With PBEsol+D3(BJ), we obtain for a Sb-for-Te substitution (SbTe) (next to 1 Cd and 3 Zn) in ordered Mg₀.₂₅Cd₀.₅Zn₀.₂₅Te (R3m, no. 160) (1 in 16) a theoretical widest DOS gap near the Fermi level EF of 0.937 eV and a theoretical electronic gap between occupied and empty levels of 0.000 eV.
Calculations on Ge₆TeSe₂S₃ (P1, no. 1) with DFT (PBEsol) (remark: doubtful: the gap is so narrow that the bands may be inverted) yield an electron effective mass m* of 0.14 mₑ.